Calculated properties

SCAN predicts that ordered Hf0.4Zr0.6N (No. 139) has a density of states within about 0.2 eV of the Fermi level of 0.313 states/eV per atom. WC gives AuTl5O2Se (No. 123) (remark: doubtful: it includes the strain energy of another functional's geometry) an energy of formation of -0.19 eV per atom.